silanol-terminated SiO2(101) in the α-cristobalite structure, αOH = 4.9 OH/nm² (single silanols only), reaction O-H* + SiMe3Cl → O-SiMe2Cl* + CH4 (first ligand exchange), in-plane supercell area 1.63 nm²
functional: ωB97M-V//r2SCAN+rVV10 with a CCSD(T) cluster correction
remark: not checked against measurements; other bonds change too
net reaction energy including product desorption, from separated reactants to separated products: -1.56 eV
ΔE_rxn from the separated reactants to the adsorbed products, prior to desorption: -1.68 eV
desorption energy of the gas-phase product: 0.11 eV

a-InGaZnO4, O atom (of a hydroxyl; neighbours Ga at 1.91 Å (which has 5 O), In at 2.27 Å (6 O), In at 2.57 Å (6 O); H at 0.982 Å; 0.98 Å from the defect) at interstitial H (charge +1; as a hydroxyl; nearest metals Ga at 2.4 Å, In at 2.5 Å, In at 2.7 Å, In at 2.9 Å and In at 3.0 Å), broadening of 1 eV, energy axis shifted so the ZnO peak matches experiment
functional: LAK with a full core hole on r2SCAN geometries
remark: not checked against measurements; a learned potential made the glass
O K-edge absorption cross section at the 1st of 4 peaks: 1.07 Mb
O K-edge XAS intensity at the top of peak 2 of 4 (as a cross section): 1.02 Mb
O K-edge absorption cross section at the 3rd of 4 peaks: 0.62 Mb
O K-edge XAS peak cross-section (peak 4 of 4): 0.61 Mb

a-HfO2 with OH coverage of 6.7 nm⁻², surface Hf atom (bonded to 6 O, and to O of the adsorbate; 3.3 Å below the adsorbate-free surface's top heavy atom) beside intact adsorbed CF3COOH, adsorption density 0.84 nm⁻²
functional: PBEsol ΔSCF on r2SCAN+rVV10 geometries
remark: its lab check passed, but had no case like this; one small patch, and a learned potential made the glass; at best metastable, as a reacted form is lower; a bond of the surface opens; less sure for a transition metal in a compound
Hf 4f7/2 BE shift from the substrate signal: 0.14 eV

diamond cubic Si in Fd-3m, interstitial N, charge -1, C2 symmetry, local vibrational mode: the 2nd highest of 2
functional: RPBE at r2SCAN's lattice
harmonic wavenumber for a supercell of 64 lattice sites with single-k-point sampling: 660 cm⁻¹

amorphous In-Zn oxide (In:Zn = 1:1), O atom (bonded to 4 In; 3.31 Å from the defect) at interstitial H (charge -1; as a hydroxyl; nearest metals Zn at 2.7 Å, In at 2.7 Å, In at 2.8 Å, Zn at 2.8 Å and In at 3.0 Å)
functional: HSE06 on r2SCAN geometries
remark: such values missed their lab check; a learned potential made the glass; it may ionize in a larger cell; metals trap two of the electrons, and in HSE06 such forms are almost never as stable as charge +1; includes a lasting rearrangement of the glass
NQCC C_Q for ¹⁷O: 1.92 MHz

Ru(0001) (clean surface), reaction Ru(dmbd)(CO)3 → Ru(dmbd)(CO)2* + CO* (Ru(dmbd)(CO)3 = tricarbonyl(2,3-dimethylbutadiene)ruthenium) at a full inhibitor layer of butylphosphonic acid (bound by BuPO3H2 → PC4H10O3* + ½ H2; 5.7 per nm²), less one molecule per cell,, in-plane cell area 1.57 nm²
functional: optB88-vdW//r2SCAN+rVV10
remark: not checked against measurements; the reference layer relaxed to a lower form; the top may be a constrained point on the way into the layer
apparent barrier (transition state vs. separated reactants): 2.38 eV

bare Mo(110) slab, surface Mo atom (bonded to 10 Mo, and to N of the adsorbate; 0.1 Å above the adsorbate-free surface's top heavy atom; one of 4 alike) beside reacted Mo(NtBu)2(NMe2)2 (split into C10H24MoN3 (on Mo) and C2H6N (on Mo)), adsorption density 0.65 nm⁻²
functional: r2SCAN on r2SCAN+rVV10 geometries
remark: other products may be lower
ground-state q_Bader(Mo): 0.24 e
Bader charge of Mo with the core hole (hole charge included): -0.20 e
initial-state ΔBE(Mo 3d5/2) range across like atoms (max − min): 0.22 eV